| Compound | Symmetry | Functional | Lattice parameter a [Å] | Calculated density [g/cm^3] | Mean nearest-neighbor separation [Å] | Average distance from As to its 4 nearest neighbors [Å] | observed |
|---|---|---|---|---|---|---|---|
| zinc-blende AlAs | F-43m | GGA-PBEsol | 5.679 | 3.695 | 2.459 | 2.459 | a = 5.66 Å (298 K), density = 3.76 g/cm³ (cubic, 300 K) |